Computed values

- freestanding (110)-oriented monoclinic HfO2 (P21/c) thin film with a thickness of 8 cation layers, H2O coverage of 5 per 38 Å² on each side: PBEsol on r²SCAN+rVV10 geometries (remark: the same calculation in r2SCAN+rVV10 missed its lab check) surface energy (mean of both faces, relative to the crystal and free H2O at 0 K) -0.9 J m-2, ΔE per adsorbed H2O with respect to the clean film (negative when adsorption is favored) -1.169 eV
- CoSi2, (553) surface, fluorite structure, unreconstructed, terrace ending in a whole Si-Co-Si layer, vicinal to (111), third lowest-energy edge termination in PBEsol at midway chemical potentials, whose least coordinated atom is Co with 4 neighbours, with 1 fewer Si atom per period than the crystal and its terraces would have: LDA on rescaled PBEsol geometries (remark: not checked against measurements) surface energy (chemical potentials midway between the pure elements' limits) 2.3 J m-2
- slab model of the antipolar orthorhombic Pbca ZrO2 (100) surface (free-standing, 4 cation layers), orientation given in the axes of a 10.1 × 5.3 × 5.1 Å cell, both faces clean: HSE06 on r²SCAN+rVV10 geometries (remark: not checked against measurements) surface energy (mean of both faces) 1.7 J m-2, relative energy ΔE referenced to monoclinic P21/c bulk 783.5 meV per cation, total energy of the corresponding bulk phase relative to the bulk m-phase (P21/c) 55.1 meV per cation, absolute vacuum-level difference between the two surfaces 0.00 eV
- ZrSi2 (111) (space group #63), outer planes as cut: Si/Si2/Si/Zr at depths of 0.0/0.8/1.6/1.7 Å, axes: 3.7 × 14.8 × 3.7 Å: optB88-vdW//rev-vdW-DF2 (remark: not checked against measurements) surface energy (at mid-range chemical potentials) 2.0 J m-2
- freestanding (111)-oriented monoclinic Hf0.5Zr0.5O2 (P21/c) thin film with a thickness of 5 cation layers, hafnium and zirconium occupying alternate planes, 5 H2O added to each face of the 49 Å² cell: one-shot HSE06 on r²SCAN+rVV10 orbitals and geometries (remark: the same calculation in r2SCAN+rVV10 missed its lab check) surface energy (mean of both faces, relative to the crystal and free H2O at 0 K) -0.3 J m-2, ΔE per adsorbed H2O with respect to the clean film (negative when adsorption is favored) -0.966 eV
- a free-standing (001) film of 10 cation layers cut from rutile (P42/mnm) TiO2, 2×2 cell, with 4 NH3 taken up on each face per 84 Å² cell: PBEsol on r²SCAN+rVV10 geometries (remark: not checked against measurements) surface energy (mean of both faces, relative to the crystal and free NH3 at 0 K) 0.5 J m-2, ΔE per adsorbed NH3 with respect to the clean film (negative when adsorption is favored) -1.082 eV
- (10-10)-cut slab of B4 (wurtzite, P63mc) GaN with 4 cationic layers and vacuum on both sides, zero adsorbate coverage: one-shot HSE06 on r²SCAN+rVV10 orbitals and geometries (remark: not checked against measurements) surface energy (mean of both faces) 1.8 J m-2, ΔE vs. bulk WZ (P63mc) 460.7 meV per cation
- TiN (335) (space group #225), N-terminated (111) vicinal, no reconstruction, 2nd-lowest-energy step termination at mid-range μ in PBEsol, lowest CN = 3 (Ti), N step excess of −1.3 atoms per period over bulk and terrace contributions: PBEsol (remark: not checked against measurements) surface energy (chemical potentials midway between the pure elements' limits) 3.3 J m-2
- a free-standing (210) film of 16 cation layers cut from rock salt (Fm-3m) MgO, 2×1 cell, with 4 H2O taken up on each face per 39 Å² cell: LDA on r²SCAN+rVV10 geometries (remark: the same calculation in r2SCAN+rVV10 missed its lab check) surface energy (mean of both faces, relative to the crystal and free H2O at 0 K) -1.0 J m-2, ΔE per adsorbed H2O with respect to the clean film (negative when adsorption is favored) -1.798 eV
- NiSi (space group Pnma), (111) surface, outer planes as cut: Si/Si/Ni/Si at depths of 0.0/0.1/0.2/0.4 Å, axes: 5.2 × 3.4 × 5.6 Å: optB88-vdW//rev-vdW-DF2 (remark: not checked against measurements) surface energy (at mid-range chemical potentials) 2.0 J m-2